Calculated properties

Within rev-vdW-DF2, the elementary step CHCHNH2* + * → CHCHNH* + H* on Ni2Al3(10-11) with Al termination (remark: this method missed its lab check) is found to have a reaction barrier measured from the adsorbed reactant of 0.94 eV.
the reaction Ru(C6H6)(chd)* → Ru(C6H6)* + chd* on Ru(0001) precovered with 3.8 NH per nm² (1.59 nm² cell, chd: 1,3-cyclohexadiene) was studied in optB88-vdW//rev-vdW-DF2 (remark: the same calculation in rev-vdW-DF2 missed its lab check on clean surfaces' barriers; only an estimate, as no saddle converged), where its reaction barrier measured from the adsorbed reactant equals 4.07 eV and its ETS relative to the gas-phase reactant equals 3.02 eV.
Within rev-vdW-DF2, the reaction CCHCHCHC* → CHCHCHC* + C* on Mo/Si-terminated tetragonal MoSi2(110) (remark: this method missed its lab check) is found to have a reaction barrier measured from the adsorbed reactant of 1.15 eV.
Within rev-vdW-DF2, the reaction HCl* → Cl* + H* on Al-terminated D023-ZrAl3(110) (remark: this method missed its lab check) is found to have a reaction barrier measured from the adsorbed reactant of 0.07 eV and an ETS relative to the gas-phase reactant of -0.19 eV.
Within r2SCAN+rVV10//rev-vdW-DF2, the reaction Al(CH3CH(CH2)CH3)2(Me-amd)* → Al(CH3CH(CH2)CH3)(Me-amd)* + CH3CH(CH2)CH3* on Al/Cu-terminated θ-CuAl2(101) (Me-amd: N,N'-dimethylacetamidinate) (remark: the same calculation in rev-vdW-DF2 missed its lab check) is found to have a reaction barrier measured from the adsorbed reactant of 0.28 eV and an ETS relative to the gas-phase reactant of -1.51 eV.
Within rev-vdW-DF2, NiCl2* → NiCl* + Cl* on the Ni-terminated (100) surface of δ-Ni2Si (b < a < c setting) with 7.6 CH3/nm² preadsorbed (1.05 nm² cell) (remark: this method missed its lab check on clean surfaces' barriers; the saddle has no imaginary mode on a rigid slab; the layer rearranges into a higher form than its reference, and a lower one may exist; the search may have missed a lower arrangement of the layer) is found to have a reaction barrier measured from the adsorbed reactant of 0.30 eV, an ETS relative to the gas-phase reactant of -1.25 eV and a ΔETS relative to the clean surface (gas-phase reference for both) of 2.42 eV.
(CH3)3CNH2* dissociating into (CH3)3CNH* and H* on Mo (110) precovered with 1.1 methylbenzene per square nanometre (1.75 nm² cell) was studied in optB88-vdW//rev-vdW-DF2 (remark: the same calculation in rev-vdW-DF2 missed its lab check on clean surfaces' barriers), where its reaction barrier measured from the adsorbed reactant equals 0.72 eV.
cyclo[C(CH2CH3)(SiCl3)CHCHCHCH]* → cyclo[C(CH2CH3)(SiCl2)CHCHCHCH]* + Cl* on the Ni/Si-terminated NiSi(010) surface (axes b < a < c) was studied in r2SCAN+rVV10//rev-vdW-DF2 (remark: the same calculation in rev-vdW-DF2 missed its lab check), where its reaction barrier measured from the adsorbed reactant equals 1.54 eV and its ETS relative to the gas-phase reactant equals -0.96 eV.
the reaction ZrCp2Cl2* → ZrCp2Cl* + Cl* on Si-terminated ZrSi2(021) (axes c < a < b) was studied in rev-vdW-DF2 (remark: this method missed its lab check; DFT didn't follow the whole path), where its reaction barrier measured from the adsorbed reactant equals 0.30 eV and its ETS relative to the gas-phase reactant equals -0.79 eV.
Within optB88-vdW//rev-vdW-DF2, the formation of NO* and N* from N2O* on the Rh(111) slab with EtCp preadsorbed at a surface density of 1.9 nm⁻² (1.57 nm² cell) (remark: the same calculation in rev-vdW-DF2 missed its lab check on clean surfaces' barriers) is found to have a reaction barrier measured from the adsorbed reactant of 0.53 eV, an Ea,rev (from separately adsorbed products) of 2.14 eV and an ETS relative to the gas-phase reactant of -0.41 eV.
the reaction Hf(cyclo[C(CH2)CHCHCHCH])(MeCp)* → Hf(MeCp)* + cyclo[C(CH2)CHCHCHCH]* on Hf/N-terminated HfN(100) was studied in optB88-vdW//rev-vdW-DF2 (remark: the same calculation in rev-vdW-DF2 missed its lab check; an adsorbate's ring lies on the surface, and has nearly left its metal; the barrier may be far too high, as the path may not begin at the reactant's lowest pose; DFT didn't follow the whole path), where its reaction barrier measured from the adsorbed reactant equals 1.42 eV.
Within optB88-vdW//rev-vdW-DF2, the reaction cyclo[CH(SiH2)CHCHCHCH]* → cyclo[CH(SiH)CHCHCHCH]* + H* on Si-terminated Mo5Si3(110) (remark: the same calculation in rev-vdW-DF2 missed its lab check) is found to have a reaction barrier measured from the adsorbed reactant of 0.53 eV.